DFT results

amorphous-phase InGaZnO4, Zn atom (bonded to 4 O; 3.81 Å from the defect) at an O vacancy (charge 0; the missing O was bonded to 3 In; nearest metals In at 1.7 Å, In at 1.8 Å, In at 2.1 Å, Zn at 3.1 Å and In at 3.2 Å) | r2SCAN (remark: not checked against measurements; a learned potential made the glass; with the core hole its sign may differ) | Zn 1s XPS binding energy shift (initial-state approximation) referenced to the mean of all Zn sites in the defect-free film: 0.34 eV | defect-induced initial-state shift in the Zn 1s binding energy of the same atom: -0.14 eV